First-principles data

r²SCAN predicts that Ca2Zr3O8 (calcium zirconium oxide) (C2/m, no. 12) (at 600 K) has a cubic-to-harmonic force ratio in percent at classical thermal displacements of 21, a percentage of the inverse lifetime of heat-carrying phonons due to four-phonon collisions of 8 and a coherences' conductivity κ_C as a percentage of total lattice thermal conductivity of 18.

r²SCAN+rVV10 predicts that ordered AgInTe1.5Se0.5 (C2, no. 5) (at 300 K) has a cubic-to-harmonic force ratio in percent at classical thermal displacements of 24, a percentage of the inverse lifetime of heat-carrying phonons due to four-phonon collisions of 30 and a coherences' conductivity κ_C as a percentage of total lattice thermal conductivity of 9.

r²SCAN+U gives Cs2RbMn2F7 (cesium rubidium manganese fluoride) (I4/mmm, no. 139) (at 300 K) a cubic-to-harmonic force ratio in percent at classical thermal displacements of 26, a percentage of the inverse lifetime of heat-carrying phonons due to four-phonon collisions of 12 and a coherences' conductivity κ_C as a percentage of total lattice thermal conductivity of 18.

r²SCAN gives Y2ScInS6 (yttrium scandium indium sulfide) (R3, no. 146) (at 300 K) a cubic-to-harmonic force ratio in percent at classical thermal displacements of 19, a percentage of the inverse lifetime of heat-carrying phonons due to four-phonon collisions of 6 and a coherences' conductivity κ_C as a percentage of total lattice thermal conductivity of 9.

r²SCAN predicts that ZnSr3ON2 (P4/mmm, no. 123) (at 300 K) has a cubic-to-harmonic force ratio in percent at classical thermal displacements of 19, a percentage of the inverse lifetime of heat-carrying phonons due to four-phonon collisions of 11 and a coherences' conductivity κ_C as a percentage of total lattice thermal conductivity of 4.

r²SCAN predicts that CuRhAsO6 (P-31c) (at 300 K) has a cubic-to-harmonic force ratio in percent at classical thermal displacements of 13, a percentage of the inverse lifetime of heat-carrying phonons due to four-phonon collisions of 8 and a coherences' conductivity κ_C as a percentage of total lattice thermal conductivity of 6.

r²SCAN+U predicts that Sr6CoRu2O12 (strontium cobalt ruthenium oxide) (C2/m, no. 12) (at 300 K) has a cubic-to-harmonic force ratio in percent at classical thermal displacements of 16 and a percentage of the inverse lifetime of heat-carrying phonons due to four-phonon collisions of 17.

r²SCAN+rVV10 gives CsBeCl3 (cesium beryllium chloride) (C2/m, no. 12) (at 300 K) a cubic-to-harmonic force ratio in percent at classical thermal displacements of 22, a percentage of the inverse lifetime of heat-carrying phonons due to four-phonon collisions of 19 and a coherences' conductivity κ_C as a percentage of total lattice thermal conductivity of 18.